compound  space group  system  functional  remark  principal ⁶⁹Ga hyperfine value (smallest in size) [MHz]  principal ⁶⁹Ga hyperfine value (middle in size) [MHz]  principal ⁶⁹Ga hyperfine value (largest in size) [MHz]
wurtzite GaN  P63mc  B on Ga's site, charge +1, spin 1/2, about C3v symmetry, nucleus: Ga with 4 N at 1.93 to 1.94 Å, 1.93 Å from the atom with the most spin, mean of 3 alike  HSE  the isotropic part lacks core polarization  -96.7  -97.6  -98.9
monoclinic Ga$_{2}$O$_{3}$  -  Cr atom occupying a Ga lattice site, charge 0, spin 3/2, on the Ga site with 6 O at a mean 2.00 Å, about Cs symmetry, nucleus: Ga with 4 O at 1.83 to 1.87 Å, 3.35 Å from the atom with the most spin, mean of 2 alike  HSE  the isotropic part lacks core polarization  10.2  10.4  12.7
ZnGaInO$_{4}$  P2/m  Al atom occupying a Ga lattice site neighboring a N atom occupying an O lattice site, Ga and Zn ordered in rows, charge +2, spin 1/2, on the O site with 2 Ga and 2 Zn at a mean 1.99 Å, about Cs symmetry, nucleus: Ga with 5 O at 1.87 to 2.17 Å, 4.23 Å from the atom with the most spin, mean of 2 alike  HSE  the isotropic part lacks core polarization  -1.91  -2.46  -2.56